Calculated properties

GaAlPN (P-4m2) / r²SCAN / calculated density 3.891 g cm⁻³ / average nearest-neighbour interatomic distance 2.076 angstrom / unit-cell parameter a 3.507 angstrom / c-axis length 9.833 angstrom / mean bond length between the N site and its 4 nearest neighbours 2.017 angstrom
In2TaNbO8 (P2) / PBEsol / average volume per atom 12.1 Å³ per atom
Ti3TaC2 (R-3m) / PBEsol / formation energy per atom -0.68 eV atom⁻¹
K2WOCl5 (I4mm), with the lattice vectors of Rb2WOCl5 / HSE06 / electronic DOS in a window of about ±0.2 eV centered on the Fermi energy 0.426 states/eV per atom
Ba2SrF6 (Immm) / r²SCAN / static dielectric constant ε0 7.5
TaTi2SiC4 (P3m1) / TM / calculated Eg 0.00 eV
K2BiIO6 (Fm-3m) / PBEsol / Hill-averaged shear modulus GH 60.46 GPa / Hill-averaged Young's modulus 154.3 GPa / second-order elastic constant C11 244.5 GPa / second-order elastic constant C12 49.76 GPa / second-order elastic constant C44 43.50 GPa / Poisson's ratio from the Hill-averaged bulk and shear moduli 0.276
CsSbTe2 (R3m) / HSE06 / calculated direct band gap 1.650 eV
MgHg2Zn2Se5 (I-4m2) / PBEsol / average volume per atom 25.6 Å³ per atom
1T-hafnium disulphide (P-3m1) / rev-vdW-DF2 (remark: doubtful: two programs disagree under rev-vdW-DF2) / c-axis lattice thermal conductivity at 300 K 3.242 W m-1 K-1
Hf2TiAlC4 (Pmmm) / vdW-DF-C09 / average volume per atom 11.3 Å³ per atom
NiAlGe (F-43m), uniaxial strain ∥ [110]: +2.4%, transverse dimensions constant / HSE06 / electronic DOS in a window of about ±0.2 eV centered on the Fermi energy 0.275 states/eV per atom / avg. Fermi velocity vF 10.95 10⁵ m/s / E_strain 5.035 meV per atom / stress along the uniaxial loading direction (positive for tension) 4.797 GPa
W2RhAl (I4/mmm), with the lattice vectors of W2RhCo / PBEsol / average nearest-neighbour interatomic distance 2.676 angstrom / mean bond length between the Al site and its 12 nearest neighbours 2.681 angstrom
Sn2PtSe6 (P-31m), -0.75% (0001) biaxial strain / r²SCAN+rVV10 / E_strain 1.266 meV per atom / mean in-plane stress (negative in compression) -1.080 GPa
Ta2CuRuNi2Ga2 (C222) / PBEsol+DMFT / maximum dynamically screened moment of a d shell in the paramagnetic state 0.096 Bohr magnetons / largest instantaneous d-shell magnetic moment 1.470 Bohr magnetons / mass enhancement m*/m 1.170
BiHBr2 (P63/mmc), with the lattice vectors of YHBr2 / HSE06+D3 / calculated Eg 1.31 eV